Computed values

When a Ca_Ga center in β-Ga2O3 (#12) (4i Wyckoff site, 6 O neighbours, mean distance 2.00 Å, most favourable growth conditions, Δμ_Ca = -5.67 eV and Δμ_Ga = -3.57 eV relative to the elemental phases) is calculated with r²SCAN with HSE06 band edges + a polaron self-interaction correction (remark: not checked against measurements), the defect formation energy at the valence band maximum (q = 0) is 2.62 eV.
When Si on Sb's site in zinc-blende GaSb (F-43m) (in the growth that favours it most, with chemical potentials relative to the elements of 0 eV for Si and -0.42 eV for Sb) is calculated with r²SCAN+rVV10 with HSE06 band edges (remark: an unsure finite-size correction; not checked against measurements), the defect formation energy at the valence band maximum (q = -1) is 0.54 eV and the formation energy ΔE_f with the Fermi level at the center of the bandgap is 0.10 eV.
When an As_Ti center in Pb2ZrTiO6 (#160) (best-case growth conditions for incorporation, μ_As = -0.15 eV and μ_Ti = -5.66 eV with the elemental standard states as zero) is calculated with r²SCAN with HSE06 band edges (remark: not checked against measurements), the defect formation energy at the valence band maximum (q = +1) is -0.92 eV, the defect formation energy at the valence band maximum (q = 0) is 2.33 eV, the defect formation energy at the valence band maximum (q = -1) is 4.29 eV and the formation energy ΔE_f with the Fermi level at the center of the bandgap is 1.02 eV.
When a N_S center in 3R-MoS2 (#160) (at the 3a Wyckoff position, CN = 3 (Mo), d_avg = 2.40 Å, growth conditions most favourable for incorporation, Δμ(N) = -1.03 eV, Δμ(S) = -1.38 eV, zero = pure element) is calculated with r²SCAN+rVV10 with HSE06 band edges (remark: not checked against measurements), the defect formation energy at the valence band maximum (q = 0) is 1.75 eV, the defect formation energy at the valence band maximum (q = -1) is 1.91 eV and the formation energy ΔE_f with the Fermi level at the center of the bandgap is 1.19 eV.
We ran r²SCAN with HSE06 band edges on a Mo_i center in ferroelectric LiTaO3 (growth conditions chosen to minimise the dopant's formation energy, Mo chemical potential 0 eV referenced to the element) (remark: a lower state may be missing; not checked against measurements) and found that its defect formation energy at the valence band maximum (q = +1) is -0.09 eV and its defect formation energy at the valence band maximum (q = 0) is 4.17 eV.
We ran DFT-HSE06 on interstitial Ta in zinc-blende InP (F-43m) (with the pure elements as reservoirs) (remark: a lower state may be missing; an unsure finite-size correction; a hybrid suits this metal reservoir poorly; not checked against measurements) and found that its defect formation energy at the valence band maximum (q = +5) is 0.78 eV.
We ran r²SCAN with HSE06 band edges on a H_i center in cubic SrTiO3 (growth conditions chosen to minimise the dopant's formation energy, H chemical potential -0.71 eV referenced to the element) (remark: a lower state may be missing; not checked against measurements) and found that its defect formation energy at the valence band maximum (q = +1) is -1.34 eV and its formation energy ΔE_f with the Fermi level at the center of the bandgap is 0.32 eV.
We ran r²SCAN with HSE06 band edges on a Na_Al center in AlAs (best-case growth conditions for incorporation, μ_Na = -0.92 eV and μ_Al = -1.14 eV with the elemental standard states as zero) (remark: not checked against measurements) and found that its defect formation energy at the valence band maximum (q = +1) is 2.72 eV and its defect formation energy at the valence band maximum (q = -2) is 4.55 eV.
When a Na_i center in InAs (growth conditions chosen to minimise the dopant's formation energy, Na chemical potential -0.7 eV referenced to the element) is calculated with r²SCAN+rVV10 with HSE06 band edges (remark: a lower state may be missing; not checked against measurements), the defect formation energy at the valence band maximum (q = +1) is -0.11 eV and the formation energy ΔE_f with the Fermi level at the center of the bandgap is 0.10 eV.
When Ba on C's site in 4H-SiC (P63mc) (on the 2b site with 4 Si neighbours at a mean 1.88 Å, with the pure elements as reservoirs) is calculated with DFT-HSE06 (remark: not checked against measurements), the defect formation energy at the valence band maximum (q = 0) is 13.34 eV, the defect formation energy at the valence band maximum (q = -1) is 15.67 eV and the defect formation energy at the valence band maximum (q = -2) is 18.28 eV.
We ran r²SCAN+rVV10 with HSE06 band edges on a Ru_i center in In4AsP3 (#215) (chemically ordered alloy, growth conditions giving the lowest formation energy, Δμ(Ru) = -0.78 eV with respect to elemental Ru) (remark: a lower state may be missing; not checked against measurements) and found that its defect formation energy at the valence band maximum (q = +2) is 2.80 eV, its defect formation energy at the valence band maximum (q = +1) is 3.10 eV, its defect formation energy at the valence band maximum (q = 0) is 3.78 eV, its defect formation energy at the valence band maximum (q = -1) is 5.23 eV, its defect formation energy at the valence band maximum (q = -2) is 6.83 eV and its formation energy ΔE_f with the Fermi level at the center of the bandgap is 3.67 eV.
We ran DFT-HSE06 on a Si_O center in monoclinic HfO2 (4e Wyckoff site, 3 Hf + 1 O neighbours, mean distance 2.19 Å, chemical potentials set to the elemental phases) (remark: an unsure finite-size correction; not checked against measurements) and found that its defect formation energy at the valence band maximum (q = +6) is -10.17 eV.
We ran r²SCAN with HSE06 band edges on a Co_In center in InAl7N8 (#8) (ordered alloy, Δμ_Co = -0.07 eV and Δμ_In = 0 eV relative to the elemental phases) (remark: the defect may not keep this charge in a larger cell; not checked against measurements) and found that its defect formation energy at the valence band maximum (q = +3) is 0.15 eV.
We ran r²SCAN with HSE06 band edges on interstitial Co in α-AlF3 (R-3c) (in the growth that favours it most, with chemical potentials relative to the elements of 0 eV for Co) (remark: a lower state may be missing; the defect may not keep this charge in a larger cell; an unsure finite-size correction; not checked against measurements) and found that its defect formation energy at the valence band maximum (q = +4) is -7.17 eV.
We ran r²SCAN with HSE06 band edges on a Pb_Ta center in B-Ta2O5 (#15) (best-case growth conditions for incorporation, μ_Pb = -2.27 eV and μ_Ta = -8.07 eV with the elemental standard states as zero) (remark: not checked against measurements) and found that its defect formation energy at the valence band maximum (q = +1) is 3.58 eV, its defect formation energy at the valence band maximum (q = -1) is 4.91 eV, its defect formation energy at the valence band maximum (q = -2) is 8.42 eV, its defect formation energy at the valence band maximum (q = -3) is 11.50 eV and its formation energy ΔE_f with the Fermi level at the center of the bandgap is 2.54 eV.
When a Zn_Si center in α-Si3N4 (#159) (Wyckoff position 6c, coordinated by 4 N at an average distance of 1.73 Å, most favourable growth conditions, Δμ_Zn = -0.2 eV and Δμ_Si = -1.6 eV relative to the elemental phases) is calculated with r²SCAN with HSE06 band edges + a polaron self-interaction correction (remark: not checked against measurements), the defect formation energy at the valence band maximum (q = -1) is 6.08 eV.